DFT results

BaCuAlSi2 in I-4m2, No. 119, point defect Sn_{Si}, 1 in 10 / DFT-HSE06 / substitution energy 0.0 eV
BaScAgS2Se in Cmcm, No. 63, (110)-oriented surface, 7.7 Å film / DFT-HSE06 / calculated smallest direct gap 2.899 eV
Si in Ia-3, No. 206, point defect Ni_{Si}, 1 in 64 / DFT-r2SCAN / lattice constant a 6.623 Å / mean distance from the doped site to its 4 nearest neighbours 2.270 Å / change in volume per atom -1.081 %
SrPtZn in P63/mmc, No. 194 / DFT-r2SCAN / volume 24 Å³ per atom
CaCoSb2, (101) film, about 8 Å thick (on the ordered crystal's own axes) / DFT-PBEsol / density of states within about 0.2 eV of the Fermi level 0.470 states/eV per atom / spin polarisation near the Fermi level -2.62 %
GaB3N3P in P3m1, No. 156, (11-20)-oriented surface, 4.3 Å film / DFT-HSE06 / calculated smallest direct gap 1.387 eV
MgNi2 in Fd-3m, No. 227, point defect Mn_{Ni}, 1 in 16 / PBEsol+SOC (remark: doubtful) / net spin moment of the cell 3.056 μB
Sc7Co2S2 in Imm2, No. 44, (010)-oriented surface, 6.8 Å film / DFT-r2SCAN / calculated band gap 0.0 eV
Sc2InSe in R-3m, No. 166, (11-20)-oriented surface, 5.4 Å film / HISS / work function 3.3 eV
AuAg2Sn in I-4m2, No. 119 / DFT (LDA) / density of states within about 0.4 eV of the Fermi level 0.259 states/eV per atom
RbMgIrCl6 in P312, neutral F interstitial, 27-atom cell / DFT-r2SCAN / largest shift of a host atom 2.417 Å
InGaSTe, neutral point defect V_{Te} in a sheet, 36-atom cell / DFT-HSE06 / calculated widest gap near the Fermi level 1.108 eV / calculated gap between filled and empty levels 1.108 eV
MoOI3Cl in Cm, No. 8 / vdW-DF3-opt2 / volume 28 Å³ per atom
Zr2Ti3VC6 in P4/mmm, No. 123, point defect Hf_{Zr}, 1 in 8 / vdW-DF2 (remark: doubtful: it includes the strain energy of another functional's geometry) / substitution energy -0.2 eV
HfSn2S2Se4, 2D sheet / DFT-HSE06 / ionization energy 6.4 eV
PtPd3P in C2/m, No. 12 / N12 / volume 15 Å³ per atom
Ce2N2Se in P-3m1, No. 164, (10-11)-oriented surface, 12.1 Å film / DFT-r2SCAN / surface energy 1.3 J/m²
Rb3NaW2O8 in P-3m1, No. 164, point defect Ta_{W}, 1 in 6 / LC-ωPBE / net spin moment of the cell 1 μB
LaPd2Rh2Hg in Imm2 / PBEsol+SOC / density of states within about 0.4 eV of the Fermi level 1.005 states/eV per atom
Na2ZnPH in P21/m, No. 11, (100)-oriented surface, 6.0 Å film / HISS / electron affinity 1.0 eV
Mo2VReS8 in Imm2 / r2SCAN+D3(BJ) / hole mass (harmonic mean over directions) 0.837 m_e
IrNi in R-3m, (10-10) surface, 3.8 Å film / DFT-r2SCAN / mean distance to the nearest neighbour 2.508 Å / distance between the film's outermost nuclei 3.092 Å / shortest distance between two atoms 2.475 Å
MgZn2P2, (11-20) slab, about 8 Å thick (on the ordered crystal's own axes), with Cd for the outermost Zn / optB88-vdW / electron affinity 4.0 eV
Cs2PtF6 in P-3m1, No. 164, (11-20)-oriented surface, 9.3 Å film / DFT (LDA) / electron affinity 4.5 eV